Formula & Space group & System & Functional & Remark & Result \\
\hline
cubic Rh & Fm-3m, cubic & potassium impurity atoms dissolved & PBEsol on r2SCAN geometries & the same calculation in r2SCAN missed its lab check on differences between solutes & equilibrium activation energy of diffusion by vacancies, from its most stable site 3.35 eV \\
diamond(111), with one H on each top C atom, after replacing 13.7 H per nm² by Cl & - & removal of one surface atom as CCl2(g), lateral cell area of 0.88 nm² & RPBE//r2SCAN+rVV10 & not checked against measurements; an upper bound; its electronic state is in doubt; this coverage is unstable against its neighbours, or a lower structure was missed & removal energy (at the easiest site found, with any ligands taken from the surface) 1.47 eV \\